HSE06 run on ZrO2 (Pca21), +3% shear strain between [010] and [100] finished: conduction-band effective mass = 1.79 m₀
LDA+U run on MnGeBr4 (C2/m), same cell size and shape as MnGeCl4 finished: total magnetic moment per atom = 0.8 μB/atom
PBEsol run on ScTaZn4 (P63mc) finished: softest optical mode frequency at q = 0 (negative if unstable) = 49.65 1/cm
r2SCAN-L run on Zr5Ta (P-62m) finished: average volume per atom = 22 Å³/atom
PBEsol run on MnNi2Bi (P4/mmm) (remark: doubtful: it relaxed to a cell whose proportions differ from the given one's by over 8%) finished: total magnetic moment per atom = 0.0 μB/atom
vdW-DF2 run on LuMn2Sn2 (I4/mmm) (remark: not the ground state; doubtful: it includes the strain energy of another functional's geometry) finished: formation enthalpy = 0.1 eV per atom
HSE06 run on KBiSn2O6 (R3) finished: computed bandgap energy = 3.2 eV
PBEsol run on Ga4AlSb5 (Cm), -0.75% uniaxial strain along [0001] (remark: doubtful: it relaxed to a cell whose proportions differ from the given one's by over 8%) finished: computed bandgap energy = 0.1 eV; vs lab value: Al0.2Ga0.8Sb (alloy, F-43m): band gap 0.94 eV (300 K, cast ingot, p-type 8.6e17 to 2.8e18 cm-3, optical)
r2SCANh run on NaMg2InSe4 (I-42m) finished: computed bandgap energy = 3.2 eV
PBEsol run on TaW7 (Cmmm) finished: average volume per atom = 16 Å³/atom
r2SCAN run on Sc5Al3C (P63/mcm) finished: average volume per atom = 20 Å³/atom
AM05 run on Fe2Pt3Pd2 (C2/m), 120° spiral spin structure finished: maximum atom-resolved spin moment = 2.798 Bohr magnetons, total energy with respect to the ferromagnetically initialised state = 168.9 meV per Fe atom
vdW-DF2 run on PbLaAgSe3 (P21/m) finished: computed bandgap energy = 1.3 eV
PBEsol run on HfZrSbAs (P3m1) finished: mean density of states in a window of roughly ±0.4 eV centred on E_F = 0.282 states/eV per atom, frequency of the highest optical mode at Γ in the computed cell = 269.0 1/cm, configurational energy (P-6m2 ordering taken as zero) = 0.746 meV per atom
HSE06 run on H4NiO2F2 (C2/m) finished: maximum atom-resolved spin moment = 1.718 Bohr magnetons, 50th-percentile optical transition energy = 16.83 eV
r2SCAN run on CuAu2Sn4 (C2/m) finished: formation enthalpy = -0.1 eV per atom
PBEsol run on ZrPt6Ag (P4/mmm), under biaxial strain of -1.2% in the (001) plane finished: mean density of states in a window of roughly ±0.2 eV centred on E_F = 0.811 states/eV per atom, strain energy per atom = 4.026 meV per atom, average of the two in-plane principal stresses (tension taken as positive) = -3.657 GPa
r2SCAN run on Mg2V3O8 (C2/m), under biaxial strain of +3% in the (001) plane finished: maximum atom-resolved spin moment = 0.985 Bohr magnetons, strain energy per atom = 11.81 meV per atom, average of the two in-plane principal stresses (tension taken as positive) = 6.193 GPa
SevenNet-0 (machine-learned potential) run on MgSnCl6 (R-3) finished: softest optical mode frequency at q = 0 (negative if unstable) = 87.10 1/cm
CAM-B3LYP run on NaIn2Br3 (C2/m), C2-ordered, unlike-pair fraction 50% finished: computed bandgap energy = 5.2 eV
SevenNet-l3i5 (machine-learned potential) run on NaRhBr6 (R-3) finished: softest optical mode frequency at q = 0 (negative if unstable) = 29.50 1/cm
PET-OMAD-S (machine-learned potential) run on CdAl4Sb4Te (R3m) finished: compression modulus = 50 GPa
HLE17 run on MgBi2O6 (P-31m) finished: conduction-band effective mass = 0.23 m₀
PET-OMAD-S (machine-learned potential) run on HfTa (Pm-3m) (remark: without LO-TO splitting) finished: highest phonon wavenumber at q = 0 (without LO–TO splitting) = 140 1/cm